MgSi5 [P31m]; r²SCAN; formation energy 0.00 eV/atom